First-principles data

Crystal, Space group, Case, Method, Remark, Result
tetragonal Mg2BiO4, "I41/amd, #141", "neutral Mg vacancy (VMg), 28 atoms per supercell", r2SCAN+SOC, -, "near-Fermi-level density of states (DOS, window half-width ≈ 0.4 eV) 0.169 states/eV per atom"
tetragonal La2BiO2, "I4/mmm, #139", "substitutional F on the O site (FO), 1/10 substitution", r2SCAN meta-GGA, -, "near-Fermi-level density of states (DOS, window half-width ≈ 0.4 eV) 0.172 states/eV per atom"
tetragonal Sc3Pt2Au, "P4/mmm, #123", "neutral Au-on-Sc antisite (AuSc) (8-fold site), 24 atoms per supercell", DFT (PBEsol), -, "near-Fermi-level density of states (DOS, window half-width ≈ 0.4 eV) 0.567 states/eV per atom"
tetragonal Ir2CoNiAl4, "P4/mmm, #123", "substitutional Ag on the Ni site (AgNi), 1/4 substitution", r2SCAN+rVV10, -, "near-Fermi-level density of states (DOS, window half-width ≈ 0.4 eV) 0.295 states/eV per atom; spin polarization around the Fermi energy 19.85 %; total spin moment per cell 3.34 μ_B; largest local spin magnetic moment μ_spin 1.091 μ_B"
hexagonal FGT (Fe3GeTe2), "P63/mmc, #194", "neutral Fe vacancy (VFe) (11-fold site), 36 atoms per supercell", N12, -, "near-Fermi-level density of states (DOS, window half-width ≈ 0.4 eV) 0.898 states/eV per atom; spin polarization around the Fermi energy -24.93 %; total spin moment per cell 34.48 μ_B; largest local spin magnetic moment μ_spin 2.349 μ_B"
Ca3PdZn8, C2/m, "Na substituting for Ca (16-fold site), 1 in 9", r2SCAN+SOC, -, "near-Fermi-level density of states (DOS, window half-width ≈ 0.4 eV) 0.387 states/eV per atom"
trigonal RhNiP, "P31m, #157", -, v2-sregTM, -, "near-Fermi-level density of states (DOS, window half-width ≈ 0.4 eV) 0.465 states/eV per atom"
tetragonal ordered CuGa0.5Al1.5, "P-4m2, #115", "neutral Al vacancy (VAl) (site 3 of 3), 48 atoms per supercell", r2SCAN+SOC, -, "near-Fermi-level density of states (DOS, window half-width ≈ 0.4 eV) 0.322 states/eV per atom"
trigonal Hf3Co2Zn3, "P31m, #157", "neutral interstitial N atom (N_i), 24 atoms per supercell", r2SCAN meta-GGA, -, "near-Fermi-level density of states (DOS, window half-width ≈ 0.4 eV) 0.607 states/eV per atom"
θ-tantalum mononitride, -, -, rev-vdW-DF2, -, "near-Fermi-level density of states (DOS, window half-width ≈ 0.4 eV) 0.058 states/eV per atom"
Sr4Cr3O10, I4/mmm, "N substituting for O (site 2 of 4), 5% N", r2SCAN+rVV10, not the ground state, "near-Fermi-level density of states (DOS, window half-width ≈ 0.4 eV) 0.348 states/eV per atom; spin polarization around the Fermi energy 99.94 %; total spin moment per cell 11 μ_B; largest local spin magnetic moment μ_spin 1.932 μ_B"
triclinic ordered SnS1.5Te0.5, "P1, #1", -, r2SCAN+rVV10, -, "near-Fermi-level density of states (DOS, window half-width ≈ 0.4 eV) 0.150 states/eV per atom"
orthorhombic Co6Al5Ge, "Cmmm, #65", -, DFT-LDA, -, "near-Fermi-level density of states (DOS, window half-width ≈ 0.4 eV) 0.617 states/eV per atom; spin polarization around the Fermi energy 5.48 %; largest local spin magnetic moment μ_spin 0.136 μ_B"
Sr2YS3, P-3m1, "neutral Y vacancy, 24-atom cell", HSE12s+SOC, -, "near-Fermi-level density of states (DOS, window half-width ≈ 0.4 eV) 0.165 states/eV per atom"
Ni2Ag2Cu2Al9, P3m1, -, HSE06 hybrid DFT, -, "near-Fermi-level density of states (DOS, window half-width ≈ 0.4 eV) 0.190 states/eV per atom"
tetragonal HfPd5Zn, "P4/mmm, #123", "neutral Zn-on-Hf antisite (ZnHf), 28 atoms per supercell", r2SCAN meta-GGA, -, "near-Fermi-level density of states (DOS, window half-width ≈ 0.4 eV) 0.546 states/eV per atom"
orthorhombic RhNi4CuAl6, "Amm2, #38", -, DFT (PBEsol), -, "near-Fermi-level density of states (DOS, window half-width ≈ 0.4 eV) 0.390 states/eV per atom"
C15 HfCo2, -, "substitutional Pt on the Co site (PtCo), 1/16 substitution", DFT (PBEsol), -, "near-Fermi-level density of states (DOS, window half-width ≈ 0.4 eV) 1.275 states/eV per atom"
cubic NbCo2, "Fd-3m, #227", "substitutional Cr on the Nb site (CrNb), 1/8 substitution", HSEsol, -, "near-Fermi-level density of states (DOS, window half-width ≈ 0.4 eV) 0.521 states/eV per atom; spin polarization around the Fermi energy -0.13 %; largest local spin magnetic moment μ_spin 3.554 μ_B"
inverse Heusler Fe2CoSi, "F-43m, #216", "substitutional Rh on the Co site (RhCo), 1/8 substitution", HSE06 hybrid DFT, "doubtful: the cells may be in different spin or electronic states, so their differences needn't come from the stated change", "near-Fermi-level density of states (DOS, window half-width ≈ 0.4 eV) 0.305 states/eV per atom; spin polarization around the Fermi energy -19.62 %; total spin moment per cell 49.41 μ_B"
TaMo3S4Se4, -, free-standing 2D crystal, r2SCAN meta-GGA, -, "near-Fermi-level density of states (DOS, window half-width ≈ 0.4 eV) 0.303 states/eV per atom"
Pt9Pd2Au, P4/mmm, -, r2SCAN meta-GGA, -, "near-Fermi-level density of states (DOS, window half-width ≈ 0.4 eV) 1.373 states/eV per atom"
monoclinic Y3Ag2Si4, "C2/m, #12", "substitutional Al on the Si site (AlSi) (next to 2 Ag and 1 Si), 1/12 substitution", r2SCAN meta-GGA, -, "near-Fermi-level density of states (DOS, window half-width ≈ 0.4 eV) 0.374 states/eV per atom"
monoclinic Y4BiAs2Se, "P2/m, #10", "neutral Y vacancy (VY) (next to 3 As, 2 Bi and 1 Se), 32 atoms per supercell", DFT (PBEsol), -, "near-Fermi-level density of states (DOS, window half-width ≈ 0.4 eV) 0.236 states/eV per atom"
tetragonal Sr2MgIn7, "P-4m2, #115", "substitutional Zn on the In site (ZnIn) (site 2 of 5), 1/28 substitution", DFT (PBEsol), -, "near-Fermi-level density of states (DOS, window half-width ≈ 0.4 eV) 0.296 states/eV per atom"
Ca2Ir2O7, I41/amd, "S substituting for O (next to 2 Ir), 1 in 28", r2SCAN meta-GGA, -, "near-Fermi-level density of states (DOS, window half-width ≈ 0.4 eV) 0.648 states/eV per atom"
tetragonal FeCoNiGa, "I-4m2, #119", "substitutional Au on the Co site (AuCo), 1/8 substitution", SCAN+rVV10, -, "near-Fermi-level density of states (DOS, window half-width ≈ 0.4 eV) 0.475 states/eV per atom; spin polarization around the Fermi energy -22.16 %; total spin moment per cell 35.46 μ_B; largest local spin magnetic moment μ_spin 2.985 μ_B"
FeCu4S4, I-42m, -, DFT-LDA, -, "near-Fermi-level density of states (DOS, window half-width ≈ 0.4 eV) 0.426 states/eV per atom; spin polarization around the Fermi energy 35.74 %; largest local spin magnetic moment μ_spin 2.981 μ_B"
Ti4CoCu3, I4mm, "neutral Ti vacancy (site 1 of 3), 32-atom cell", HSE12s, -, "near-Fermi-level density of states (DOS, window half-width ≈ 0.4 eV) 0.614 states/eV per atom"
TiPdNi4, F-43m, -, r2SCAN meta-GGA, -, "near-Fermi-level density of states (DOS, window half-width ≈ 0.4 eV) 1.009 states/eV per atom"
BaIrNiSi2, I-4m2, "Co substituting for Ni, 1 in 5", DFT-LDA, -, "near-Fermi-level density of states (DOS, window half-width ≈ 0.4 eV) 0.529 states/eV per atom"
orthorhombic In2BiSe4, "Imma, #74", "substitutional Sb on the Se site (SbSe) (next to 1 Bi and 3 In), 1/16 substitution", WC, -, "near-Fermi-level density of states (DOS, window half-width ≈ 0.4 eV) 0.215 states/eV per atom"